{"compound": "Mg2ZnCdO4 (magnesium zinc cadmium oxide)", "space_group": "P-4m2", "system": "+2% uniaxial strain along [110], other dimensions held", "method": "DFT (PBEsol)", "strain energy [meV atom⁻¹]": 2.109, "stress along the uniaxial loading direction (positive for tension) [GPa]": 2.915}
{"compound": "Ge4SSe7", "space_group": "C2", "system": "+1.5% biaxial strain in the (010) plane, other dimensions held", "method": "r2SCAN+D3(BJ)", "remark": "doubtful", "directional harmonic mean hole mass ⟨1/mh*⟩⁻¹ [mₑ]": 0.559}
{"compound": "L12 NiPt3", "space_group": "Pm-3m", "system": "-3.6% biaxial strain in the (110) plane", "method": "MACE-MPA-0 (machine-learned potential)", "mean atomic volume [Å³ per atom]": 14.3}
{"compound": "boron monophosphide (BP)", "system": "two-dimensional crystal", "method": "hybrid DFT (HSE06)", "calculated smallest direct gap [eV]": 1.348}
{"compound": "Zr2PtNiSn2", "space_group": "R3m", "method": "DFT (PBE)", "mean atomic volume [Å³ per atom]": 20.7}
{"compound": "lutetium monotelluride (LuTe)", "space_group": "Fm-3m", "system": "on the lattice of LuSe", "method": "PBE+D3", "calculated band-gap energy [eV]": 0.00}
{"compound": "PbFe4O7 (lead iron oxide)", "space_group": "C2/c", "method": "PBE+U", "net spin moment [μB per atom]": 0.00}
{"compound": "HfMo3N4 (hafnium molybdenum nitride)", "space_group": "C2/m", "system": "+2.4% uniaxial strain along [100]", "method": "MACE-MPA-0 (machine-learned potential)", "mean atomic volume [Å³ per atom]": 10.7}
{"compound": "AuCuO4Br2", "system": "two-dimensional crystal", "method": "DFT (PBEsol)", "electron affinity χ [eV]": 5.49}
{"compound": "aluminum trichloride (AlCl3)", "system": "two-dimensional crystal, +2% biaxial strain in its plane", "method": "PET-OMat-S (machine-learned potential)", "strain energy [meV atom⁻¹]": 5.018, "mean normal membrane stress (tension positive) [N/m]": 0.983}
{"compound": "MnCo6 intermetallic", "space_group": "Cmcm", "method": "MS2", "DOS near EF (about ±0.4 eV) [states/eV per atom]": 0.946, "degree of spin polarisation around EF [%]": -4.70, "maximum spin magnetic moment on a single atom [Bohr magnetons]": 1.754}
{"compound": "CaAgCoAs2 (calcium silver cobalt arsenide)", "space_group": "I-4m2", "system": "-0.5% biaxial strain in the (001) plane", "method": "AM05", "DOS near EF (about ±0.4 eV) [states/eV per atom]": 0.741, "maximum spin magnetic moment on a single atom [Bohr magnetons]": 1.136}
{"compound": "TiGe", "space_group": "F-43m", "method": "PW91", "formation enthalpy [eV atom⁻¹]": 0.41}
{"compound": "W3MoSe4Te4", "space_group": "Pm", "system": "+2.4% uniaxial strain along [100], other dimensions held", "method": "HSE06@PBE", "calculated smallest direct gap [eV]": 1.385}
{"compound": "AgAu4Pd intermetallic", "space_group": "P-6m2", "method": "PET-OMat-S (machine-learned potential)", "G_VRH [GPa]": 17.36, "VRH Young's modulus [GPa]": 49.82, "C11 [GPa]": 170.3, "C12 [GPa]": 132.5, "C13 [GPa]": 75.56, "C33 [GPa]": 234.8}
{"compound": "WC-type hafnium monosulfide", "method": "DFT (PBEsol)", "DOS near EF (about ±0.2 eV) [states/eV per atom]": 0.075}